{"compound": "capacitor at V = 0 (film: wurtzite Zn0.67Mg0.33O (0001), both electrodes: RhAl (001) with Al termination)", "system": "8 cation planes thick, ordered alloy with zigzag chains of the rarer cation, CsCl-type RhAl strained to fit the film, single domain, at the interface that the polarization points toward", "method": "r2SCAN+rVV10", "remark": "not checked against measurements; the electrode is strained by up to 5.8%; an interface reacted; the film reconstructed here", "areal density of contacts from the film's Mg to the electrode's Al [per nm²]": 2.4, "shortest length of contacts from the film's Mg to the electrode's Al [Å]": 3.05, "mean length of contacts from the film's Mg to the electrode's Al [Å]": 3.08}